Calculated properties

| crystal | symmetry | case | theory | remark | result |
|---|---|---|---|---|---|
| FrCsPb2F6 (francium cesium lead fluoride) | Fm-3m | -2.4% (111) biaxial strain | HSE06 | without LO-TO splitting | top zone-centre optical mode 425 cm^-1 |
| intermetallic Ti3NbW2Al2 | I4mm | - | r2SCAN | - | density of states within about 0.4 eV of the Fermi energy 0.565 states/eV per atom; highest Gamma-point phonon wavenumber of the calculated cell 344.8 cm^-1; Ti2WAl–Nb2WAl mixing energy (P4/mmm endmembers as reference) -16.94 meV atom⁻¹ |
| Ca3Sc2Os | P4/mmm | - | vdW-DF3-opt1 | - | density of states within about 0.2 eV of the Fermi energy 0.823 states/eV per atom |
| intermetallic SrBaAgBi | F-43m | - | r2SCAN | - | bulk modulus 32 GPa |